low-density amorphous structure of InGaZnO₄ at 5.24 grams per cubic centimetre, Ga atom (bonded to 4 O; 2.91 Å from the defect) at an O vacancy (charge 0; the missing O was bonded to 2 In and 1 Ga; nearest metals In at 1.7 Å, In at 1.8 Å, Ga at 2.2 Å, Ga at 2.9 Å and In at 3.4 Å) by DFT-r2SCAN (remark: not checked against measurements; a learned potential made the glass; with the core hole its sign may differ) => initial-state Ga 1s core-level shift (CLS) from the mean Ga binding energy in the defect-free film 0.13 eV, initial-state gallium 1s core-electron binding energy minus that of the same atom without the defect -0.40 eV